{"compound": "gas-phase reaction LaCl2(OiPr) → LaCl2 + OiPr", "method": "ωB97M-V//PBE0-D3(BJ)", "remark": "not checked against measurements", "reaction enthalpy for bond cleavage at 298 K [kJ/mol]": 501.8, "free energy change ΔG for the reaction at 298 K, 1 bar [kJ/mol]": 455, "free energy change ΔG for the reaction at 500 K, 1 bar [kJ/mol]": 419, "free energy change ΔG for the reaction at 700 K, 1 bar [kJ/mol]": 383}
{"compound": "a-SiO2 with an OH site density of 4.1 sites/nm²", "system": "reaction O-H* + Hf(MeCp)2Me2 → O-Hf(MeCp)2Me* + CH4 (Hf(MeCp)2Me2 = dimethylbis(methylcyclopentadienyl)hafnium) at a full inhibitor layer of bis(dimethylamino)dimethylsilane (bound by SiMe2(NMe2)2 + H* → SiC4H12N* + C2H7N; 2.1 per nm²), simulation cell cross-section 1.45 nm²", "method": "HSE06-D3(BJ)//r²SCAN+rVV10", "remark": "not checked against measurements; one patch of a glass that a learned potential made; the slab has a lower form", "transition-state energy relative to the separated reactants [eV]": 0.81, "ETS − EIS, with the adsorbed state as initial state (IS) [eV]": 1.77, "inhibitor-induced shift in transition-state energy (inhibited minus uninhibited surface, each at its best site) [eV]": 1.39, "reaction energy before product desorption, relative to the separated reactants [eV]": -0.84, "reaction energy from the separated reactants to the separated products [eV]": -0.98}
{"compound": "H/Ge(110) surface, H-covered everywhere but the reaction site", "system": "reaction Ge2H6(g) → GeH3* + GeH3* (dissociative adsorption) at two bonded surface atoms (bare Ge and bare Ge), periodic surface cell, 1.36 nm²", "method": "rev-vdW-DF2//r²SCAN+rVV10", "remark": "not checked against measurements", "adsorption energy before reaction, E(adsorbed) − E(separated) [eV]": -0.38, "E(product, best site found) − E(separated reactants) [eV]": -1.59}
{"compound": "CH3C(CH)CH2* + O* → CH2C(CH)CH2* + OH* step on the (10-15) surface of Ru", "method": "RPBE//rev-vdW-DF2", "reaction barrier referenced to the separately adsorbed reactants [eV]": 1.83}